Compound, Space group, Case, Method, Result
K4CdBr6, #167, "neutral Br vacancy defect (Vac_Br), 44-atom host supercell, chemical potentials taken from the elemental phases", GGA-PBEsol, formation enthalpy 3.2 eV
KLiCu2Cl4(010) surface, #23, 11.0 Å slab, r²SCAN, E_surf 0.1 J/m2